Calculated properties

| crystal | space group | system | method | remark | surface energy σ [J m-2] |
|---|---|---|---|---|---|
| (0 1 0) Hf2 Ni1 Si2 surface | C2/m, #12 | 7.7 Å thick film | GGA-PBEsol | - | 2.61 |
| Ba8Ca | I4/mmm | (100) surface, 12.8 Å film | HSE12s | doubtful: it includes the strain energy of another functional's geometry | 0.37 |
| Ca3SiO4Br2 | P-1 | (110) surface, 8.8 Å film | MACE-MPA-0 (machine-learned potential) | - | 0.62 |
| (10-11) Hf2 Ir3 Y2 surface | R-3m, #166 | 3.9 Å thick film | HISS | doubtful: it includes the strain energy of another functional's geometry | 1.98 |
| (1 0 0) Ag1 Al2 Si1 Sr1 surface | Imm2, #44 | 6.3 Å thick film | HSE | doubtful: it includes the strain energy of another functional's geometry | 1.08 |
| (1 0 0) I5 K1 Na4 surface | Immm, #71 | 6.9 Å thick film | HSE | - | 0.21 |
| (0 1 0) As1 Ga2 In3 Sb4 surface | Cm, #8 | 4.4 Å thick film | r²SCAN | - | 0.41 |
| (1 1 0) Ga2 S1 Si1 surface | I-42d, #122 | 11.7 Å thick film | r2SCAN+D3(BJ)-ATM | - | 0.86 |